DFT results

We ran PBEsol ΔSCF on r2SCAN+rVV10 geometries on a C atom (in C8H10O2Ru; bonded to O and Ru, and to 2 W of the surface) of the adsorbed product of the step Ru(dmbd)(CO)3 → Ru(dmbd)(CO)2* + CO* (dmbd = 2,3-dimethylbutadiene) on bare W(110) surface (at a coverage of 0.88/nm²) (remark: its lab check passed, but had no case like this; the product may have lower forms) and found that its C 1s XPS peak position on a Fermi-referenced binding-energy scale calibrated with one measured line is 285.17 eV.